Computed values

Q: What does GGA-PBEsol give for VCu₃S₃Te (R3m)?
A: The wavenumber of the lowest-lying optical phonon at the Brillouin zone centre (negative if imaginary) is 81.24 cm^-1.

Experimentally, BaS (Fm-3m) has a smallest direct gap of 3.94 eV (NaCl type, single crystal, 2 K, direct gap at X point).
Task: estimate the GW (G0W0@HSE06) result for rock-salt BaS (Fm3̄m).
Answer: theoretical smallest direct gap 4.009 eV

Q: What does GGA-PBEsol give for AlScCu₂O₄ (R3̄m)?
A: The V/N is 11.3 Å3/atom.

Q: What does GGA-PBEsol give for Ge₄Si₅C₃ (Cm)?
A: The DOS within ~0.4 eV of EF is 0.308 states/eV per atom.

Q: What does GGA-PBEsol give for ZrCr₂S₄ (C2/m) (alternating spin-up and spin-down (001) planes)?
A: The V/N is 16.6 Å3/atom.

Q: What does SevenNet-l3i5 (machine-learned potential) give for RbCuScF6 (P312)?
A: The V/N is 17.8 Å3/atom.

Task: estimate the HSEsol result for TaCoPd6 (P-6m2) (on the lattice of TaNbPd6).
Answer: maximum spin magnetic moment on a single atom 2.460 μB

Q: What does MEAM (force field) give for Fe2Co (P-3m1)?
A: The V/N is 11.6 Å3/atom.

Q: What does r²SCAN give for Al₃Ag₂ (I4/mmm) (using the Ru₂Al₃ cell parameters)?
A: The theoretical bandgap energy is 0.00 eV.

Task: estimate the optB86b-vdW result for AlZn₂Ni (P6₃/mmc).
Answer: heat of formation -0.26 eV per atom

Q: What does DD-r2SCANH give for Al₃SbO₇ (R3m)?
A: The theoretical smallest direct gap is 5.359 eV.

Q: What does evGW0@r2SCAN give for BaLi₂PH (Cmcm)?
A: The theoretical smallest direct gap is 2.366 eV.